Calculated properties

Task: estimate the PBEsol result for Cu2 Mg3 [P$\bar{3}$m1] (using the Mg$_3$Zn$_2$ cell parameters).
Answer: ρ$_{ab}$ (phonon-limited, 300 K) 9.085 μΩ-cm, phonon-limited resistivity along the c axis at room temperature 8.271 μΩ-cm, electron-phonon coupling constant λ 0.407 and average distance an electron travels between collisions at room temperature 10.80 nm

Task: estimate the r2SCAN result for Au1 Te2 Ti6 [P$\bar{6}$2m].
Answer: ρ$_{ab}$ (phonon-limited, 300 K) 255.3 μΩ-cm, phonon-limited resistivity along the c axis at room temperature 24.21 μΩ-cm, electron-phonon coupling constant λ 0.271 and average distance an electron travels between collisions at room temperature 4.445 nm

Q: What does PBEsol give for Zr3Ti3Sn2Si [P-62m] (remark: doubtful)?
A: The ρ$_{ab}$ (phonon-limited, 300 K) is 88.52 μΩ-cm, the phonon-limited resistivity along the c axis at room temperature is 25.40 μΩ-cm, the electron-phonon coupling constant λ is 0.186 and the average distance an electron travels between collisions at room temperature is 6.417 nm.

Q: What does r2SCAN give for hcp Al [P6$_3$/mmc]?
A: The ρ$_{ab}$ (phonon-limited, 300 K) is 2.655 μΩ-cm, the phonon-limited resistivity along the c axis at room temperature is 2.173 μΩ-cm, the electron-phonon coupling constant λ is 0.439 and the average distance an electron travels between collisions at room temperature is 21.22 nm.
In the lab, Al (Fm-3m) shows a resistivity of 2.6 μΩ cm (bulk). In the lab, Al (fcc, Fm-3m) shows a resistivity of 2.67 μΩ cm (293 K). In the lab, Al (phase not stated) shows an electron–phonon coupling constant of 0.38 (by McMillan's formula, from Tc and Debye temperature, mu* = 0.1).

Task: estimate the r2SCAN result for Sc2TiNbGe2 [P-4m2].
Answer: ρ$_{ab}$ (phonon-limited, 300 K) 55.11 μΩ-cm, phonon-limited resistivity along the c axis at room temperature 85.66 μΩ-cm, electron-phonon coupling constant λ 0.304 and average distance an electron travels between collisions at room temperature 3.661 nm

Q: What does PBEsol give for Al1 W1 [P4/nmm]?
A: The ρ$_{ab}$ (phonon-limited, 300 K) is 11.90 μΩ-cm, the phonon-limited resistivity along the c axis at room temperature is 30.06 μΩ-cm, the electron-phonon coupling constant λ is 0.290 and the average distance an electron travels between collisions at room temperature is 9.955 nm.

Task: estimate the r2SCAN result for Al1 Mg2 Rh4 Si1 [P4/mmm].
Answer: ρ$_{ab}$ (phonon-limited, 300 K) 3.291 μΩ-cm, phonon-limited resistivity along the c axis at room temperature 3.525 μΩ-cm, electron-phonon coupling constant λ 0.066 and average distance an electron travels between collisions at room temperature 61.42 nm

Task: estimate the PBEsol result for Ca4GaP [P4/mmm] (remark: doubtful).
Answer: ρ$_{ab}$ (phonon-limited, 300 K) 102.2 μΩ-cm, phonon-limited resistivity along the c axis at room temperature 109.9 μΩ-cm, electron-phonon coupling constant λ 0.233 and average distance an electron travels between collisions at room temperature 6.216 nm

Task: estimate the r2SCAN result for Cu1 Ni1 Ta1 [P$\bar{6}$m2].
Answer: ρ$_{ab}$ (phonon-limited, 300 K) 29.86 μΩ-cm, phonon-limited resistivity along the c axis at room temperature 24.18 μΩ-cm, electron-phonon coupling constant λ 0.739 and average distance an electron travels between collisions at room temperature 3.296 nm

Task: estimate the r2SCAN result for Cu6 Pd1 Rh1 [P4/mmm] (using the RhNiCu$_6$ cell parameters).
Answer: ρ$_{ab}$ (phonon-limited, 300 K) 6.368 μΩ-cm, phonon-limited resistivity along the c axis at room temperature 5.750 μΩ-cm, electron-phonon coupling constant λ 0.199 and average distance an electron travels between collisions at room temperature 17.02 nm

Q: What does r2SCAN give for Al1 La1 Sn1 [I4/mmm] (remark: doubtful)?
A: The ρ$_{ab}$ (phonon-limited, 300 K) is 56.63 μΩ-cm, the phonon-limited resistivity along the c axis at room temperature is 83.80 μΩ-cm, the electron-phonon coupling constant λ is 0.682 and the average distance an electron travels between collisions at room temperature is 3.876 nm.

Q: What does r2SCAN give for Co1 Sn2 [I4/mcm]?
A: The ρ$_{ab}$ (phonon-limited, 300 K) is 10.32 μΩ-cm, the phonon-limited resistivity along the c axis at room temperature is 21.45 μΩ-cm, the electron-phonon coupling constant λ is 0.236 and the average distance an electron travels between collisions at room temperature is 12.43 nm.